PBE run on ordered Hf0.75Ti0.25Se2, 2D sheet, in-plane uniaxial ε = +1%, ⊥ shortest lattice translation finished: energy relative to the unstrained cell = 0.815 meV/atom, uniaxial stress, positive in tension = 0.655 N/m